Calculated properties

In<sub>2</sub>Sc<sub>5</sub>TiAg<sub>4</sub> [I4/mmm, tetragonal] was studied in r2SCAN meta-GGA (remark: doubtful: the cell and its end members may not have kept one structure), where its energy of mixing from InSc3Ag2 and InTi3Ag2 in the P4/mmm structure equals 15.10 meV/atom.